{"compound": "GaBi2", "space_group": "I4/mmm", "system": "(110) face, 13.2 Å film", "method": "HSE12s", "theoretical electronic band gap [eV]": 0.00}
{"compound": "InSnI3", "space_group": "C2/m", "method": "HISS+SOC", "theoretical electronic band gap [eV]": 2.13}